| Formula | Case | Theory | Remark | Segregation energy of the defect from the WSi2 lattice interior (negative = trapped at the boundary) [eV] |
|---|---|---|---|---|
| diffusion of the interstitial N along the coincidence interface of tetragonal WSi2(110) with Ti-terminated TiN(111) | matched at 4:9 surface cells, rotated by 0.2°, TiN strained by 1.2% and 0.4% | DFT-PBEsol | the same calculation in r2SCAN missed its lab check; an idealized interface | -3.56 |
| diffusion of the pair of substitutional C and a vacancy on Si sites along the (103)[010] symmetric tilt grain boundary in C11b WSi2 | - | RPBE | not checked against measurements | -2.32 |